Calculated properties

8-cation-layer free-standing (100) slab of NaCl-type GaN (Fm-3m), 2×2 slab, coverage of 2 H$_{2}$O per 36 Å² on each face by r²SCAN on r²SCAN+rVV10 geometries (remark: not checked against measurements) => polymorph energy of the parent crystal versus bulk wurtzite (P63mc) 929.5 meV per cation